* HCOOH on p(2×2)-O/Ir(111), 0.25 ML O in fcc hollows, coverage 0.98 per nm², intact: vdW-DF2 shortest bond from adsorbate O to surface Ir 2.32 Å